Crystal, System, Theory, Remark, Result
acid hydrolysis of the Cd–S bond in the CdS cluster model Cd(OH)(H2O)2-SH by aqueous H3O⁺, "hydrolytic pathway, 1 M etchant, 3 added explicit waters", LC-ωPBE-D3(BJ)/SMD//B3LYP-D4, "this method missed its lab check; the metal has fewer neighbors than in many solids, so may react far more easily than its film; the metal may hold too few waters; ωB97M-V's barriers on metals are below measured ones", "maximum Gibbs energy rise from the reactants or any minimum to a later transition state at 25 °C 55.4 kJ mol⁻¹; log10 k (Eyring, per bond, k in s⁻¹, 25 °C, 1 M etchant) 3.1"
Si-Si bond oxidation by H2O2 in water (silicon cluster model SiF3-SiH2F), "stepwise oxidation mechanism, 3 additional explicit waters, etchant concentration 1 mol/L", LC-ωPBE-D3(BJ)/SMD//B3LYP-D4, this method missed its lab check, "maximum Gibbs energy rise from the reactants or any minimum to a later transition state at 25 °C 59.5 kJ mol⁻¹; log10 k (Eyring, per bond, k in s⁻¹, 25 °C, 1 M etchant) 2.4"
"aqueous cleavage of the Ge-Ge bond of GeH2-Ge on an edge of a ten-atom cage cut from germanium and capped with H, as on a (100) face (a cluster model of germanium) by water", "competing direct path, no adduct formed, not the lowest path found, 3 extra explicit waters, pure water", ωB97M-V/SMD//B3LYP-D4, "this method missed its lab check; rough, as a constrained structure stands in for a saddle; ωB97M-V's barriers for Ge and SiGe are far above those from measured etch rates", maximum Gibbs energy rise from the reactants or any minimum to a later transition state at 25 °C 164.9 kJ mol⁻¹
acid hydrolysis of the Si–O bond in the low-k organosilicate cluster model Si(CH3)F2-OSiH3 by aqueous H3O⁺, "3 additional explicit waters, etchant concentration 1 mol/L, associative mechanism, alternative to the lowest-energy path located", PBE0-D3(BJ)/SMD//B3LYP-D4, "this method missed its lab check; probably too high, as the hydronium must stay beside the bond", maximum Gibbs energy rise from the reactants or any minimum to a later transition state at 25 °C 95.9 kJ mol⁻¹
cleavage of the Si–O bond by HF in water for the SiF3-OSiH3 cluster model of SiO2, "microsolvated by 6 extra waters, 1 mol/L etchant, associative route", ωB97M-V/C-PCM//B3LYP-D4, "this method missed its lab check; rough, as its top isn't a saddle", "maximum Gibbs energy rise from the reactants or any minimum to a later transition state at 25 °C 47.8 kJ mol⁻¹; log10 k (Eyring, per bond, k in s⁻¹, 25 °C, 1 M etchant) 4.4"
the aqueous cleavage of the Si-O bond of Si(OH)F2-OSiH3 (a cluster model of SiO2) by acid hydrolysis with H3O⁺, "1 further explicit water, etchant at 1 mol/L, an alternative to the lowest path found, associative path", PBE0-D3(BJ)/SMD//B3LYP-D4, this method missed its lab check; with so few waters the barrier may be far off, maximum Gibbs energy rise from the reactants or any minimum to a later transition state at 25 °C 107.8 kJ mol⁻¹
Si-Si bond oxidation by H2SO5 in water (silicon cluster model Si(SiH3)(OH)2-SiH3), "3 additional explicit water molecules, 1 M preassociated etchant, single-step oxidation", LC-ωPBE-D3(BJ)/SMD//B3LYP-D4, this method missed its lab check, maximum Gibbs energy rise from the reactants or any minimum to a later transition state at 25 °C 102.7 kJ mol⁻¹; log10 of the per-bond transition state theory rate in s⁻¹ at 25 °C with 1 M preformed etchant complex -5.2
neutral aqueous hydrolysis of Si(OSiH3)F2–OSiH3 (a cluster mimicking SiO2) at the Si–O bond, "1 further explicit water, in pure water, an alternative to the lowest path found, associative path", DLPNO-CCSD(T)/CBS//B3LYP-D4 plus ωB97M-V/SMD solvation, this method missed its lab check, maximum Gibbs energy rise from the reactants or any minimum to a later transition state at 25 °C 89.1 kJ mol⁻¹
Ge-O bond breaking by HF(aq) plus H3O⁺(aq) in GeO2 modeled as a Ge(OGeH3)2(OH)-OGeH3 cluster, "1 M pre-complexed etchant, +3 explicit H2O, associative route, alternative to the lowest route found", ωB97M-V/SMD//B3LYP-D4, this method missed its lab check, maximum Gibbs energy rise from the reactants or any minimum to a later transition state at 25 °C 35.0 kJ mol⁻¹
aqueous cleavage of the Si-Si bond of SiH(OSiH3)(SiH3)-SiH3 (a cluster model of silicon's native oxide) by acid hydrolysis with H3O⁺, "3 additional explicit waters, etchant concentration 1 mol/L, associative mechanism, alternative to the lowest-energy path located", ωB97M-V/SMD//B3LYP-D4, "this method missed its lab check; probably too high, as the hydronium must stay beside the bond", maximum Gibbs energy rise from the reactants or any minimum to a later transition state at 25 °C 171.3 kJ mol⁻¹
the aqueous cleavage of the Si-O bond of Si(C2H5)(CH3)2-OSiH3 (a cluster model of a silylated oxide or low-k film) by water, "3 further explicit waters, in pure water, direct path with no adduct", PBE0-D3(BJ)/SMD//B3LYP-D4, this method missed its lab check, maximum Gibbs energy rise from the reactants or any minimum to a later transition state at 25 °C 136.7 kJ mol⁻¹; log10 of the Eyring rate constant per bond (s⁻¹) in pure water at 25 °C -11.2
neutral aqueous hydrolysis of Ge(OGeH3)2(OH)–OGeH3 (a cluster mimicking GeO2) at the Ge–O bond, "3 additional explicit water molecules, pure water, associative mechanism", LC-ωPBE-D3(BJ)/SMD//B3LYP-D4, this method missed its lab check, maximum Gibbs energy rise from the reactants or any minimum to a later transition state at 25 °C 68.7 kJ mol⁻¹; log10 of the Eyring rate constant per bond (s⁻¹) in pure water at 25 °C 0.8
the aqueous cleavage of the W-O bond of WO2(OH)-OWO2OH (a cluster model of WO3) by H3PO4, "1 further explicit water, etchant at 1 mol/L, an alternative to the lowest path found, a path on which the metal first binds the new group", ωB97M-V/C-PCM//B3LYP-D4, "this method missed its lab check; the metal has fewer neighbors than in many solids, so may react far more easily than its film; the metal may hold too few waters; ωB97M-V's barriers on metals are below measured ones; forms with a further bridge, which can be much lower, were left out", maximum Gibbs energy rise from the reactants or any minimum to a later transition state at 25 °C 70.4 kJ mol⁻¹
the aqueous cleavage of the Zr-O bond of Zr(OH)F2-OZr(OH)3 (a cluster model of ZrO2) by OH⁻, "3 further explicit waters, etchant at 1 mol/L, hydrolysis", r²SCAN-D4/SMD//B3LYP-D4, "this method missed its lab check; the metal has fewer neighbors than in many solids, so may react far more easily than its film; the metal may hold too few waters; ωB97M-V's barriers on metals are below measured ones; forms with a further bridge, which can be much lower, were left out", "maximum Gibbs energy rise from the reactants or any minimum to a later transition state at 25 °C 53.9 kJ mol⁻¹; log10 k (Eyring, per bond, k in s⁻¹, 25 °C, 1 M etchant) 3.4"
the aqueous cleavage of the Si-C bond of Si(CH3)(OH)2-CH3 (a cluster model of a low-k organosilicate) by HF, "3 further explicit waters, etchant at 1 mol/L, an alternative to the lowest path found, dissociative path", ωB97M-V/C-PCM//B3LYP-D4, "this method missed its lab check; rough, as a constrained structure stands in for a saddle", maximum Gibbs energy rise from the reactants or any minimum to a later transition state at 25 °C 170.0 kJ mol⁻¹
aqueous-phase Si–F bond cleavage by H2O in a Si(SiH3)3–F cluster representing silicon after halogen etching, "1 additional explicit water molecule(s), neat water, direct mechanism without adduct", PBE0-D3(BJ)/SMD//B3LYP-D4, this method missed its lab check, maximum Gibbs energy rise from the reactants or any minimum to a later transition state at 25 °C 97.3 kJ mol⁻¹; log10 of the Eyring rate constant per bond (s⁻¹) in pure water at 25 °C -4.2